First-principles data

Crystal	Symmetry	Case	expt.	Method	Remark	Room-temperature resistivity [uOhm cm]
V6CN2	P312	on the lattice of Ta6CN2	-	r²SCAN	doubtful	196
Cu2SnSb	R3m	-	-	GGA-PBEsol	-	15
Mg5InAl	P4/mmm	-	-	GGA-PBEsol	-	9
VSiSb	P4/nmm	on the lattice of NbSiSb	-	GGA-PBEsol	doubtful	38
Nb3Rh	Fm-3m	-	-	GGA-PBEsol	-	20
HfNb2N	P4/nmm	-	-	GGA-PBEsol	-	33
SrRh2Sn2	I4/mmm	-	-	GGA-PBEsol	-	19
YTiB4	Immm	on the lattice of YZrB4	-	GGA-PBEsol	-	15
SrMg2In	F-43m	-	-	GGA-PBEsol	-	15
SrPd2Ge2	I4/mmm	-	-	GGA-PBEsol	-	30
AlB2-type ZrB2	-	-	resistivity = 9.2 μΩ cm (hexagonal)	GGA-PBEsol	-	5
IrNiCu4	P4/mmm	-	-	GGA-PBEsol	-	9
Zr4N3	Cmmm	on the lattice of Ti4N3	-	GGA-PBEsol	-	14
HfNbCSb	P6_3mc	-	-	r²SCAN	-	24
MgHfZn2	Fm-3m	on the lattice of MgTiZn2	-	GGA-PBEsol	-	10
TiNi4Al5	P4/mmm	-	-	GGA-PBEsol	-	13
NbCd3	Pm-3m	-	-	GGA-PBEsol	-	12
ordered Zr0.75Hf0.25Si	Pm	-	-	GGA-PBEsol	-	19
CdSc2O	R3m	-	-	r²SCAN	-	58
Ta2TiMo3	P4/mmm	-	-	r²SCAN	-	14
YAu2Si2	I4/mmm	-	-	GGA-PBEsol	-	17
HfSi	Cmcm	-	-	r²SCAN	-	12
ZrPtGa5	P4/mmm	-	-	GGA-PBEsol	-	57
HfZrZnAg	P4mm	-	-	GGA-PBEsol	-	27
ordered Hf0.75Zr0.25	P-6m2	-	-	GGA-PBEsol	-	39
Ti2W3C5	Amm2	-	-	GGA-PBEsol	doubtful	104
Pd	R-3m	-	Pd (Fm-3m): resistivity = 11 μΩ cm (bulk value)	r²SCAN	-	18
Ta2WMoP4	Pmm2	-	-	r²SCAN	-	32
Zr2RuSi2	Immm	-	-	r²SCAN	-	39
VWCN	Pmn2_1	on the lattice of NbWCN	-	r²SCAN	doubtful	34
YRh2B2C	I4/mmm	-	-	r²SCAN	-	18
PdPtSi2	Pmn2_1	on the lattice of CoPtSi2	-	GGA-PBEsol	-	13